Calculated properties

compound; space group; method; remark; calculated band gap [eV]
monoclinic CsHgAlTe3; P21/c; HSE06; -; 2.7
orthorhombic Bi2Se2S; Pnma; HSE06+D3; -; 1.4
SnGe2Te3; P3m1; HSE06; -; 0.0
tetragonal Ag2WSe4; I-42m; HSE06; -; 1.7
monoclinic Y2Sc4Si6O21; C2; r²SCAN; -; 5.0
orthorhombic CsScBr4; Pnma; HSE06; -; 5.3
CuMg4V3O12; I-42d; HSE06; -; 2.8
cubic Li2MgSi; F-43m; HSE06; -; 0.5
monoclinic B5C2; C2/c; HSE06; -; 4.0
tetragonal TaNb2B3O12; I41/amd; HSE06; -; 4.5
rhombohedral TmInN2; R-3m; r2SCAN+rVV10; 4f levels left out; 2.1
cubic MgIrIn2; Fm-3m; r²SCAN; -; 0.0
triclinic RhTa9O24; P1; HSE06; -; 3.4
rhombohedral BiMg2GaO6; R3; HSE06; -; 2.7
CaNbO2F; Pbcm; r²SCAN; -; 1.9
trigonal Ba6Mg12Bi11Sb; P31m; HSE06; -; 1.1